OSG network (SiCOH) of composition Si22C22O33H66 with as many CH3 groups as silicon atoms, reaction Si-O + H2S → Si-SH + H-O of one molecule with one Si-O bond, mean over 3 typical bonds / PBE0-D3(BJ) on r²SCAN+rVV10 geometries (remark: the same calculation in r2SCAN+rVV10 missed its lab check on reaction energies; the glass is a bond-switching model) / energy of reaction from the separated gas molecule and glass, negative when energetically favored: 0.81 eV
amorphous SnO2, reaction Sn-O + CH3OH → Sn-OCH3 + H-O of one molecule with one Sn-O bond, at one 2.13 Å bond picked as typical, with the attacked Sn bonded to 6 O, and the leaving O to 3 Sn at angles of 99° and 105° to the bond / PBE0-D3(BJ) on r²SCAN+rVV10 geometries (remark: the same calculation in r2SCAN+rVV10 missed its lab check on reaction energies; a learned potential made the glass; other bonds change too; the search is unsure in glasses with a metal; the molecule falls apart with no barrier; the attacked bond doesn't fully break; includes a lasting rearrangement of the glass) / energy of reaction from the separated gas molecule and glass, negative when energetically favored: 1.68 eV